| Formula | Symmetry | Case | Theory | Remark | Surface formation energy [J/m^2] |
|---|---|---|---|---|---|
| (100)-oriented Ir1 P1 Se1 surface | P213, cubic | - | r²SCAN | - | 1.48 |
| (111)-oriented B2 Ni5 surface | C2/c, monoclinic | non-spin-polarized | r²SCAN | - | 2.49 |
| K4BaI6 | Cmcm | (023) surface | r²SCAN+rVV10 | may be polar | 0.27 |
| (111)-oriented As1 Ca8 O38 Ta11 surface | P2, monoclinic | - | r²SCAN | - | 1.03 |